DFT results

We ran DFT (PBEsol) on Cd substituting for Ca (site 2 of 3) in SrCa6Mg2 (space group P4/mmm) (1 in 24) and found that its density of states within about 0.4 eV of the Fermi level is 1.099 states/eV per atom.